TlAlS$_2$ [I4/mcm, No. 140] by DFT (r2SCAN) => min. optical phonon freq. at Γ (imag. as negative) -58.55 cm⁻¹
Nb$_2$MoRu [Fm$\bar{3}$m, No. 225] by DFT (r2SCAN) (remark: without LO-TO splitting) => top zone-centre optical mode 230 cm⁻¹
Mg2La2Sb2N [I4/mmm] by DFT-PBEsol (remark: without LO-TO splitting) => top zone-centre optical mode 399 cm⁻¹
Li$_7$O$_2$Cl$_3$ [I4/mmm, No. 139], at p = 3 GPa by hybrid DFT (HSE06) => calculated band gap 6.86 eV